First-principles data

With PBEsol, we obtain for an isolated silver adatom on the (110) surface of molybdenum subjected to 3% tensile biaxial strain (remark: not checked against measurements) a lowest hopping diffusion barrier of 0.201 eV.

With RPBE, we obtain for a single Ti adatom on Cu(110) under 1.5% of biaxial tension (remark: not checked against measurements; the adatom is metastable, as it's lower once it enters or rearranges the surface) a lowest hopping diffusion barrier of 0.174 eV, a ΔE_hop, second easiest direction of 1.429 eV and an exchange diffusion barrier with a surface atom of 0.190 eV.

Calculations on the Mo monomer on Al(111) with a quarter of the first-layer atoms replaced by Ag with r2SCAN+rVV10 in VASP (remark: not checked against measurements; the adatom is metastable, as it's lower once it enters or rearranges the surface; functionals disagree on its spin; the added element's arrangement is assumed) yield a lowest hopping diffusion barrier of 0.426 eV.

Calculations on a single Os adatom on Ru(0001) with r2SCAN+rVV10 (remark: this method missed its lab check on barriers) yield a lowest hopping diffusion barrier of 0.684 eV.

Calculations on a single Bi adatom on 1L-MoSe2 with r2SCAN+rVV10 in VASP (remark: this method missed its lab check on barriers) yield a lowest hopping diffusion barrier of 0.023 eV.

With RPBE, we obtain for a single Pd adatom on Ir(111) (remark: the same calculation in r2SCAN+rVV10 missed its lab check on barriers) a lowest hopping diffusion barrier of 0.163 eV.

Calculations on a single Al adatom on single-layer WS2 with its in-plane lattice constant expanded by 1.5% in both directions with r2SCAN+rVV10 (remark: this method missed its lab check on barriers; may depend on the cell and k-mesh) yield a lowest hopping diffusion barrier of 0.255 eV.

Calculations on a single Mg adatom on θ-TaN(0001), with a full layer of NH in the places of the next N with rev-vdW-DF2 (remark: the same calculation in r2SCAN+rVV10 missed its lab check on barriers; an idealized termination) yield a lowest hopping diffusion barrier of 0.629 eV.

Calculations on an isolated Co adatom on NH-terminated TiN(111) (1 ML NH on the sites of the next N layer) with r2SCAN+rVV10 (remark: this method missed its lab check on barriers; a lower route may have been missed; the adatom is metastable, as it's lower once it enters or rearranges the surface; it may sink or react before it hops; it has partly or wholly broken a bond of the surface; an idealized termination) yield a lowest hopping diffusion barrier of 0.962 eV.

Calculations on a single Cu adatom on monolayer h-BN under 1.5% of biaxial tension with rev-vdW-DF2 (remark: the same calculation in r2SCAN+rVV10 missed its lab check on barriers) yield a lowest hopping diffusion barrier of 0.093 eV.

Calculations on a single Pt atom adsorbed on monolayer 1T-PtSe2 with HSE06//r2SCAN+rVV10 (remark: the same calculation in r2SCAN+rVV10 missed its lab check on barriers) yield a lowest hopping diffusion barrier of 0.094 eV.

With r2SCAN+rVV10, we obtain for Zn_1 on bare monoclinic HfO2(-111) (remark: this method missed its lab check on barriers; a lower route may have been missed) a lowest hopping diffusion barrier of 0.317 eV and a ΔE_hop, second easiest direction of 0.330 eV.

With r2SCAN+rVV10, we obtain for a single Pt adatom on Rh(111) (remark: this method missed its lab check on barriers; the slab's magnetism may be an artefact) a lowest hopping diffusion barrier of 0.200 eV.

With r2SCAN+rVV10, we obtain for a single Re atom adsorbed on clean MgO(100) (remark: this method missed its lab check on barriers; assumes that the spin changes freely along the path) a lowest hopping diffusion barrier of 0.473 eV.

With r2SCAN+rVV10, we obtain for a single Nb adatom on bare CoSi2(111), ending in a Si-Co-Si trilayer (remark: this method missed its lab check on barriers) a lowest hopping diffusion barrier of 2.324 eV.

With rev-vdW-DF2, we obtain for a single Au adatom on bare TaC(100) (remark: the same calculation in r2SCAN+rVV10 missed its lab check on barriers) a lowest hopping diffusion barrier of 0.070 eV.

With HSE06//r2SCAN+rVV10, we obtain for a single Ga atom adsorbed on monolayer 1T-SnS2 (remark: the same calculation in r2SCAN+rVV10 missed its lab check on barriers; the program warned about an electronic state; may depend on the cell and k-mesh) a lowest hopping diffusion barrier of 0.122 eV.

Calculations on a single Nb atom adsorbed on clean AlN(10-10) with r2SCAN+rVV10 (remark: this method missed its lab check on barriers; assumes that the spin changes freely along the path; functionals disagree on its spin) yield a lowest hopping diffusion barrier of 0.717 eV and a ΔE_hop, second easiest direction of 2.196 eV.

Calculations on a single Ru adatom on Pt(111) under 1.5% of biaxial tension with PBEsol (remark: not checked against measurements) yield a lowest hopping diffusion barrier of 0.375 eV.

Calculations on Al/Ta(110) (single adatom, 3% biaxial compression) with r2SCAN+rVV10 (remark: not checked against measurements) yield a lowest hopping diffusion barrier of 0.276 eV.

Calculations on a single Ir atom adsorbed on Au(111) with PBEsol (remark: the same calculation in r2SCAN+rVV10 missed its lab check on barriers; functionals disagree on its spin) yield a lowest hopping diffusion barrier of 0.159 eV and an exchange diffusion barrier with a surface atom of 0.780 eV.

Calculations on an isolated Ir adatom on graphene under 3% biaxial tensile strain with r2SCAN+rVV10 (remark: this method missed its lab check on barriers) yield a lowest hopping diffusion barrier of 0.058 eV.

With r2SCAN+rVV10, we obtain for a single Ru adatom on bare rutile TiO2(110) (remark: this method missed its lab check on barriers; the search for paths was incomplete; the adatom is metastable, as it's lower once it enters or rearranges the surface; assumes that the spin changes freely along the path; depends on the slab's thickness) a lowest hopping diffusion barrier of 0.263 eV.

With PBEsol, we obtain for a single B adatom on monolayer 1T-ZrS2 (remark: the same calculation in r2SCAN+rVV10 missed its lab check on barriers) a lowest hopping diffusion barrier of 0.873 eV.